formula  space group  theory  result
SbO2  Pna21  r2SCAN  rms displacement at 298 K (Sb, a) 0.066 Å; rms displacement at 298 K (Sb, b) 0.061 Å; rms displacement at 298 K (Sb, c) 0.068 Å; rms displacement at 298 K (O, a) 0.078 Å; rms displacement at 298 K (O, b) 0.088 Å; rms displacement at 298 K (O, c) 0.078 Å
AlInSe₃  Cmc2₁  r²SCAN+rVV10  rms displacement at 298 K (Se, a) 0.105 Å; rms displacement at 298 K (Se, b) 0.117 Å; rms displacement at 298 K (Se, c) 0.107 Å
BaAlSi5O2N7  P1  r2SCAN  rms displacement at 298 K (N, a) 0.064 Å; rms displacement at 298 K (N, b) 0.075 Å; rms displacement at 298 K (N, c) 0.075 Å
InBiS₂  R3m  r²SCAN+rVV10  rms displacement at 298 K (Bi, c) 0.128 Å; rms displacement at 298 K (Bi, perpendicular to c) 0.102 Å; rms displacement at 298 K (In, c) 0.151 Å; rms displacement at 298 K (In, perpendicular to c) 0.158 Å; rms displacement at 298 K (S, c) 0.124 Å; rms displacement at 298 K (S, perpendicular to c) 0.108 Å